{"compound": "trigonal TiGeSi2C2Sn2", "space_group": "P3m1, #156", "method": "SevenNet-l3i5 (machine-learned potential)", "remark": "doubtful: the cell and its end members may not have kept one structure", "formation energy referenced to the P3m1 phases of GeSiCSn and TiSiCSn [meV/atom]": 7.961}